| Formula | Symmetry | System | Method | Remark | Isotropic ⁶⁹Ga hyperfine coupling a [MHz] | Axial ⁶⁹Ga hyperfine coupling b (A∥ = a + 2b) [MHz] |
|---|---|---|---|---|---|---|
| wurtzite gallium mononitride | - | Ag in an interstitial position, charge +2, spin 1/2, about Cs symmetry, nucleus: Ga with 4 N at 1.94 to 1.96 Å, 2.68 Å from the atom with the most spin | PBEsol on HSE06 geometries | the isotropic part lacks core polarization | -14.0 | 0.46 |
| beta-gallia | - | In–Mg complex (In_Ga–Mg_Ga), charge +1, spin 1, on the Ga site with 6 O at a mean 2.00 Å and the Ga site with 6 O at a mean 2.00 Å, about C1 symmetry, nucleus: Ga with 6 O at 1.92 to 2.12 Å, 2.12 Å from the atom with the most spin | PBEsol on HSE06 geometries | the isotropic part lacks core polarization | -20.8 | 0.20 |
| cubic gallium monophosphide | - | Zn–vacancy complex (Zn_Ga–V_P), charge +1, spin 1/2, about C3v symmetry, nucleus: Ga with 3 P at 2.32 Å, with the most spin, mean of 3 alike | r2SCAN on HSE06 geometries | this charge is never the stable one; the isotropic part lacks core polarization; in a test radical the isotropic part was over 25% off the all-electron value | 129 | 37.8 |
| zinc blende gallium monoarsenide | - | O–Si complex (O_As–Si_Ga), charge -1, spin 1/2, about Cs symmetry, nucleus: Ga with 4 As at 2.44 to 2.46 Å, 4.37 Å from the atom with the most spin, mean of 2 alike | DD-PBE0 on HSE06 geometries | this charge is never the stable one; the isotropic part lacks core polarization | 84.0 | 2.39 |
| monoclinic zirconium oxide | No. 14 | Ga–Sc complex (Ga_Zr–Sc_Zr), charge -1, spin 1/2, about C1 symmetry, nucleus: Ga with 6 O at 1.92 to 2.11 Å, part of the defect, 2.11 Å from the atom with the most spin | DD-PBE0 on HSE06 geometries | this charge is never the stable one; the isotropic part lacks core polarization | -53.2 | -0.89 |
| bixbyite indium sesquioxide | - | Ga–F complex (Ga_In–F_i), charge 0, spin 1/2, on the In site with 6 O at a mean 2.18 Å, about C1 symmetry, nucleus: Ga with 6 O at 1.93 to 2.12 Å, part of the defect, 1.95 Å from the atom with the most spin | DD-PBE0 on HSE06 geometries | the isotropic part lacks core polarization | -89.3 | -1.08 |